Simulation summary

Al₅In₂P₇ (I-4m2)
functional: r2SCAN
average volume per atom: 21.9 Å^3/atom